{"compound": "amorphous InGaZnO4 (cooled at 270 K/ps)", "system": "O atom (neighbours Ga at 1.88 Å (which has 5 O), Ga at 1.92 Å (5 O), In at 2.29 Å (6 O); 2.6 Å from the defect) at interstitial H (charge -1; as H on metal; nearest metals Ga at 1.6 Å, Zn at 2.5 Å, Zn at 2.8 Å, Ga at 3.1 Å and Ga at 3.2 Å)", "method": "LAK ΔSCF on r²SCAN geometries", "remark": "not checked against measurements; a learned potential made the glass; usually not the lowest form at this charge; without the cell's charged background, about 0.2 eV higher per unit of positive charge", "O 1s chemical shift in binding energy, referenced to the average of all O sites in the defect-free film [eV]": 0.03}
{"compound": "TiN(001)/m-HfO2(010)/TiN(001) (+7.5 O/nm²)", "system": "O atom (bonded to 3 Hf at 1.99 to 2.23 Å; 2.2 Å from the defect's centre; 3.8 Å into the monoclinic HfO2(010) from the electrode's outer plane) at an O vacancy (1.6 Å into the monoclinic HfO2(010) from the electrode's outer plane) in a stack", "method": "r²SCAN ΔSCF", "remark": "atoms' shifts narrowly missed their lab check; one small model of the interface; a lower structure may be missing", "O 1s binding energy shift with respect to the same atom without the defect [eV]": 0.49}
{"compound": "monoclinic HfO2", "space_group": "P21/c", "system": "Nb on Hf's site, charge +1, atom: O with 1 Nb at 1.93 Å and 2 Hf at 2.13 to 2.21 Å, 1.9 Å from the defect", "method": "PBEsol ΔSCF on r²SCAN geometries", "remark": "such values missed their lab check", "ΔE_B(O 1s) relative to the same site in the perfect lattice [eV]": 0.62, "O 1s core-level shift with respect to the site-averaged pristine bulk value [eV]": 0.38}
{"compound": "a-InGaZnO (In:Ga:Zn = 1:4:1)", "system": "hydroxyl's O at interstitial H (charge +1)", "method": "r²SCAN ΔSCF", "remark": "a learned potential made the glass; without the cell's charged background, about 0.2 eV higher per unit of positive charge; some sites include a lasting rearrangement of the glass", "O 1s XPS binding-energy shift from the element's mean in the defect-free film (8-site average) [eV]": 1.31, "O 1s core-level binding energy shift relative to the O average in the defect-free film (minimum over 8 sites) [eV]": 0.59, "XPS binding-energy shift of O 1s from the oxygen average in the defect-free film (highest value among 8 sites) [eV]": 1.79}